Calculated properties

formula; system; functional; remark; q_IAO(In) in the ground state [e]
non-crystalline Al2O3 layer over a non-crystalline In3GaZn2O8 underlayer; "In atom (bonded to 5 O at 2.20 to 2.46 Å and 1 Al at 2.89 Å; 1.8 Å from the defect's centre; 1.0 Å into the amorphous In3GaZn2O8 from the interface) at an O vacancy (charge 0; 0.6 Å into the amorphous In3GaZn2O8 from the interface) in a stack"; HSE06 hybrid DFT; one small model of the interface; 0.81
amorphous HfO2 on amorphous InGa3Zn2O8; "In atom (bonded to 4 O at 2.02 to 2.15 Å; 2.9 Å from the defect's centre; 2.5 Å into the amorphous InGa3Zn2O8 from the interface) at an O vacancy with added N (charge +4; spin moment 1 μB; at the interface) in a stack"; HSE06 hybrid DFT; "one small model of the interface; includes a wider rearrangement of the stack; atoms move off their sites"; 1.21
non-crystalline SiO2 layer over a non-crystalline InGaZnO4 underlayer; "In atom (bonded to 5 O at 1.96 to 2.47 Å; 5.2 Å from the defect's centre; 0.3 Å into the amorphous SiO2 from the interface) at an O vacancy with added N (charge +5; 0.9 Å into the amorphous InGaZnO4 from the interface) in a stack"; HSE06 hybrid DFT; "one small model of the interface; includes a wider rearrangement of the stack; an unsure alignment; atoms move off their sites"; 1.37